the gas-phase reaction SiH(NMe2)3 + HF → SiHF(NMe2)2 + HNMe2 by ωB97M-V//PBE0-D3(BJ) (remark: not checked against measurements) → reaction enthalpy at 298 K -88.8 kJ/mol, Gibbs energy of reaction at 298 K and 1 bar -100 kJ/mol, Gibbs energy of reaction at 500 K and 1 bar -108 kJ/mol, Gibbs energy of reaction at 700 K and 1 bar -116 kJ/mol
gas-phase reaction HfCl3(StBu) → HfCl3(SH) + Me2C=CH2 by ωB97M-V//PBE0-D3(BJ) (remark: not checked against measurements) → reaction enthalpy at 298 K 76.4 kJ/mol, Gibbs energy of reaction at 298 K and 1 bar 19 kJ/mol, Gibbs energy of reaction at 500 K and 1 bar -22 kJ/mol, Gibbs energy of reaction at 700 K and 1 bar -63 kJ/mol
gas-phase reaction ZnMe(OMe) → ZnHMe + HCHO by CCSD(T)//PBE0-D3(BJ) (remark: not checked against measurements) → reaction enthalpy at 298 K 126.1 kJ/mol
the gas-phase ligand exchange BCl3 + SiH(CH3)3 → BHCl2 + SiCl(CH3)3 by PBE0-D3(BJ)//ωB97X-D3(BJ) (remark: not checked against measurements) → reaction enthalpy at 298 K -39.2 kJ/mol
the gas-phase reaction SbH2(NEtMe) → SbH3 + MeN=CHMe by ωB97M-V//PBE0-D3(BJ) (remark: not checked against measurements) → reaction enthalpy at 298 K 51.0 kJ/mol, Gibbs energy of reaction at 298 K and 1 bar 5 kJ/mol, Gibbs energy of reaction at 500 K and 1 bar -27 kJ/mol, Gibbs energy of reaction at 700 K and 1 bar -58 kJ/mol
Ru(C6H6) + SiH2Cl2 → RuH(SiHCl2)(C6H6) (gas phase, oxidative addition) by PBE0-D3(BJ)//ωB97X-D3(BJ) (ωB97X-V for some structures) (remark: the same calculation in ωB97M-V missed its lab check on transition metals' reaction enthalpies) → reaction enthalpy at 298 K -247.2 kJ/mol
the gas-phase reaction SiI3CH2CHCH2 → CH2CHCH2 + SiI3 by optB88-vdW//PBE0-D3(BJ) (remark: not checked against measurements) → reaction enthalpy at 298 K 248.9 kJ/mol
ligand-exchange pathway from RhCl(PF3)2 + AlI3 to RhI(PF3)2 + AlClI2 in the gas phase by r2SCAN-D4//ωB97X-D3(BJ) (remark: not checked against measurements) → reaction enthalpy at 298 K -42.2 kJ/mol
gas-phase reaction TaI5 + H2 → TaHI4 + HI by CCSD(T)//PBE0-D3(BJ) (remark: not checked against measurements) → reaction enthalpy at 298 K 92.8 kJ/mol
the gas-phase reaction Al(CH3CH(CH2)CH3)3 → AlH(CH3CH(CH2)CH3)2 + CH3C(CH2)CH3 by PBE0-D3(BJ) (remark: the same calculation in ωB97M-V missed its lab check) → reaction enthalpy at 298 K 115.3 kJ/mol, reaction entropy at 298 K and 1 bar 184 J/(mol K)
gas-phase ligand exchange Rh(acac)3 + AlH3 → RhH(acac)2 + AlH2(acac), acac: acetylacetonate by r2SCAN-D4//ωB97X-D3(BJ) (remark: not checked against measurements) → reaction enthalpy at 298 K -182.4 kJ/mol
gas-phase reaction AsH2(SiH3) → AsH + SiH4 by ωB97M-V//PBE0-D3(BJ) (remark: not checked against measurements) → reaction enthalpy at 298 K 174.5 kJ/mol, Gibbs energy of reaction at 298 K and 1 bar 139 kJ/mol, Gibbs energy of reaction at 500 K and 1 bar 115 kJ/mol, Gibbs energy of reaction at 700 K and 1 bar 92 kJ/mol
Co(CH2CHCH2)(CO)2 + Si2H6 → Co(CH2CHCH2)(SiH3)2(CO)2 (gas phase, oxidative addition) by r2SCAN-D4//ωB97X-D3(BJ) (remark: the same calculation in ωB97M-V missed its lab check on transition metals' reaction enthalpies; the bond is only partly broken in the product) → reaction enthalpy at 298 K -73.8 kJ/mol
ligand-exchange pathway from WF6 + BCl3 to WClF5 + BCl2F in the gas phase by ωB97M-V//ωB97X-D3(BJ) (remark: not checked against measurements) → reaction enthalpy at 298 K -18.9 kJ/mol, Gibbs energy of reaction at 100 °C and 1 bar -27.5 kJ/mol, Gibbs energy of reaction at 200 °C and 1 bar -29.7 kJ/mol, Gibbs energy of reaction at 300 °C and 1 bar -31.9 kJ/mol, Gibbs energy of reaction at 400 °C and 1 bar -34.0 kJ/mol
gas-phase reaction N2H4 → NHNH + H2 by optB88-vdW//PBE0-D3(BJ) (remark: not checked against measurements) → reaction enthalpy at 298 K 92.4 kJ/mol
gas-phase protolysis Ru(C2H5)Cp(CO)2 + H2O2 → Ru(OOH)Cp(CO)2 + C2H6 by r2SCAN-D4//ωB97X-D3(BJ) (remark: the same calculation in ωB97M-V missed its lab check on transition metals' reaction enthalpies) → reaction enthalpy at 298 K -32.0 kJ/mol
the gas-phase reaction WBr4 + SiH4 → WHBr3 + SiH3Br by ωB97M(2)//PBE0-D3(BJ) (remark: not checked against measurements) → reaction enthalpy at 298 K 40.6 kJ/mol
gas-phase reaction cyclo[CH(CH3)CH2CH2CH2CH2CH2] → cyclo[CH(CH3)CH2CH2CHCHCH2] + H2 by r2SCAN+rVV10//PBE0-D3(BJ) (remark: not checked against measurements) → reaction enthalpy at 298 K 122.8 kJ/mol
gas-phase reaction Ti(iPr)(OMe)3 → TiH(OMe)3 + propene by PBE0-D3(BJ) (remark: not checked against measurements) → reaction enthalpy at 298 K 123.5 kJ/mol, reaction entropy at 298 K and 1 bar 162 J/(mol K)
gas-phase reaction Pt(MeCp)Me3 + HF → Pt(MeCp)Me2F + CH4 by ωB97M(2)//PBE0-D3(BJ) (remark: not checked against measurements) → reaction enthalpy at 298 K 8.3 kJ/mol
the gas-phase reaction In(nPr)Cl2 → InHCl2 + propene by PBE0-D3(BJ) (remark: not checked against measurements) → reaction enthalpy at 298 K 118.1 kJ/mol, reaction entropy at 298 K and 1 bar 159 J/(mol K)
gas-phase reaction SiCl3(CH2CH2CH3) + cyclo[OSiH2OSiH2] → SiCl2(CH2CH2CH3)(OSiH2OSiH2Cl), second reactant: a molecular model of a siloxane ring of two Si; surface modeled: silica by PW6B95-D3(BJ)//ωB97X-D3(BJ) (remark: not checked against measurements) → reaction enthalpy at 298 K -155.0 kJ/mol
gas-phase reaction WF6 + Si(NH2)4 → W(NH2)F5 + SiF(NH2)3, second reactant: a molecular model of an amino group; surface modeled: silicon nitride by ωB97M-V//ωB97X-D3(BJ) (remark: not checked against measurements) → reaction enthalpy at 298 K -46.3 kJ/mol, Gibbs energy of reaction at 100 °C and 1 bar -59.8 kJ/mol, Gibbs energy of reaction at 200 °C and 1 bar -63.1 kJ/mol, Gibbs energy of reaction at 300 °C and 1 bar -66.3 kJ/mol, Gibbs energy of reaction at 400 °C and 1 bar -69.5 kJ/mol
gas-phase reaction GeMe3(OiPr) → GeMe3(OH) + propene by PBE0-D3(BJ) (remark: not checked against measurements) → reaction enthalpy at 298 K 69.1 kJ/mol, reaction entropy at 298 K and 1 bar 182 J/(mol K)